* CaHf2Ni9 (space group #166), neutral antisite hafnium on the nickel sublattice (HfNi) (site 2 of 3), 36 atoms/cell: HSEsol average DOS within approximately ±0.4 eV of the Fermi level 0.420 states/eV per atom, degree of spin polarisation around E_F -6.53 %, net spin magnetization integrated over the cell 6.155 μ_B, maximum local spin moment 0.867 μ_B
* delta-Pd2Al3 (space group #164), germanium substituting for palladium (GePd), 8.33% Ge-doped: LDA average DOS within approximately ±0.4 eV of the Fermi level 0.214 states/eV per atom
* Mg4Pd3In (space group #123): r2SCAN average DOS within approximately ±0.4 eV of the Fermi level 0.329 states/eV per atom
* ZrPd5Zn4 (space group #123), aluminum substituting for zinc (AlZn) (site 2 of 2), 1 of 16 replaced: r²SCAN+SOC average DOS within approximately ±0.4 eV of the Fermi level 0.415 states/eV per atom
* Y5Sb3 (space group #193): PBEsol average DOS within approximately ±0.4 eV of the Fermi level 0.777 states/eV per atom
* La2MnRh4Ge3 (space group #115), neutral antisite manganese on the lanthanum sublattice (MnLa), 30 atoms/cell: HSE06 (remark: not the ground state) average DOS within approximately ±0.4 eV of the Fermi level 0.408 states/eV per atom, degree of spin polarisation around E_F -1.38 %, net spin magnetization integrated over the cell 17.52 μ_B, maximum local spin moment 4.712 μ_B
* Ta3NbCo12 (space group #187), neutral tantalum-site vacancy (VTa) (site 2 of 2), 48 atoms/cell: r2SCAN average DOS within approximately ±0.4 eV of the Fermi level 0.792 states/eV per atom, degree of spin polarisation around E_F -60.03 %, net spin magnetization integrated over the cell 27.2 μ_B, maximum local spin moment 1.325 μ_B
* Mg5Ag6Al (space group C2/m), neutral Mg-on-Ag antisite (next to 6 Ag, 2 Al and 6 Mg), 24-atom cell: LDA average DOS within approximately ±0.4 eV of the Fermi level 0.279 states/eV per atom
* V4N2PAs (space group #187), oxygen substituting for nitrogen (O_N), 1 of 8 replaced: HSEsol average DOS within approximately ±0.4 eV of the Fermi level 0.491 states/eV per atom
* Ca2RhPd3Ge4 (space group #115), neutral native rhodium interstitial (Rh_i), 40 atoms/cell: OFR2 average DOS within approximately ±0.4 eV of the Fermi level 0.455 states/eV per atom
* TaIrSi (space group #62), cadmium substituting for tantalum (CdTa), 1 of 8 replaced: HSE06 average DOS within approximately ±0.4 eV of the Fermi level 0.239 states/eV per atom
* Ti4MoC4N (space group #166), oxygen substituting for nitrogen (ON), 1 of 4 replaced: PBEsol average DOS within approximately ±0.4 eV of the Fermi level 0.359 states/eV per atom
* RhCoNi4Al6 (space group Pmm2), Au substituting for Ni (site 4 of 4), 1 in 8: r2SCAN average DOS within approximately ±0.4 eV of the Fermi level 0.400 states/eV per atom, degree of spin polarisation around E_F -10.84 %, net spin magnetization integrated over the cell 3.009 μ_B, maximum local spin moment 1.176 μ_B
* Pt5AgSi (space group #123), gallium substituting for silicon (GaSi), 1 of 4 replaced: HSE06 average DOS within approximately ±0.4 eV of the Fermi level 0.550 states/eV per atom
* W5Al2C3 (space group #166): r2SCAN (remark: doubtful: the cell's symmetry or starting geometry may have kept it from a lower structure) average DOS within approximately ±0.4 eV of the Fermi level 0.626 states/eV per atom
* IrCo (space group #160), ruthenium substituting for cobalt (RuCo) (site 4 of 4), 6.25% Ru-doped: r²SCAN+rVV10 (remark: not the ground state) average DOS within approximately ±0.4 eV of the Fermi level 1.038 states/eV per atom, degree of spin polarisation around E_F -31.73 %, maximum local spin moment 2.070 μ_B
* Nb3Te4 (space group #176), gold substituting for niobium (AuNb), 1 of 12 replaced: PBEsol average DOS within approximately ±0.4 eV of the Fermi level 0.452 states/eV per atom
* Mo3B2 (space group P4/mbm), Cu substituting for Mo (12-fold site), 1 in 18: SG4 average DOS within approximately ±0.4 eV of the Fermi level 0.478 states/eV per atom
* MoRh2Zn (space group #123), neutral antisite zinc on the molybdenum sublattice (ZnMo), 32 atoms/cell: r2SCAN average DOS within approximately ±0.4 eV of the Fermi level 0.531 states/eV per atom
* Ru4IrNiAl4 (space group #99), neutral iridium-site vacancy (VIr), 40 atoms/cell: HSE03 average DOS within approximately ±0.4 eV of the Fermi level 0.601 states/eV per atom
* YbFe2 (space group #194): PBEsol (remark: doubtful) average DOS within approximately ±0.4 eV of the Fermi level 3.502 states/eV per atom
* BaCa3Ir (space group #166), strontium substituting for barium (SrBa), 1 of 7 replaced: r²SCAN+SOC average DOS within approximately ±0.4 eV of the Fermi level 0.714 states/eV per atom
* SrMg3Cu8 (space group #156), manganese substituting for copper (MnCu) (next to 6 Cu, 3 Mg and 3 Sr), 1 of 24 replaced: HSE06 average DOS within approximately ±0.4 eV of the Fermi level 0.324 states/eV per atom, degree of spin polarisation around E_F -3.81 %, net spin magnetization integrated over the cell 4.428 μ_B, maximum local spin moment 4.461 μ_B
* Ba3Ta2O7 (space group #139), yttrium substituting for tantalum (YTa), 1 of 4 replaced: r²SCAN+SOC average DOS within approximately ±0.4 eV of the Fermi level 0.244 states/eV per atom